First-principles data

4H-silicon carbide (space group P63mc), Cl at the C position complexed with vanadium at the Si position, 4H polytype, charge +3, spin 1/2, on the quasi-cubic site of C and the quasi-cubic site of Si, about Cs symmetry, nucleus: C with 3 Si at 1.86 to 1.87 Å and 1 V at 1.95 Å, 1.95 Å from the atom with the most spin, mean of 2 alike | DFT-HSE06 | isotropic HFCC for ¹³C: -13.4 MHz | anisotropic ¹³C HFC A_aniso (A∥ = A_iso + 2A_aniso): 3.36 MHz | atomic spin population (Voronoi partitioning): 0.008 electrons | s contribution to the site's PAW-sphere spin magnetisation: -0.002 electrons | atomic p spin population ρ_p (PAW sphere): -0.003 electrons
cubic diamond (carbon), Na_C, charge 0, spin 3/2, about Td symmetry, nucleus: C with 3 C at 1.48 Å and 1 Na at 1.90 Å, with the most spin, mean of 4 alike | DFT-HSE06 | isotropic HFCC for ¹³C: 28.5 MHz | anisotropic ¹³C HFC A_aniso (A∥ = A_iso + 2A_aniso): 21.8 MHz | atomic spin population (Voronoi partitioning): 0.524 electrons | s contribution to the site's PAW-sphere spin magnetisation: 0.023 electrons | atomic p spin population ρ_p (PAW sphere): 0.351 electrons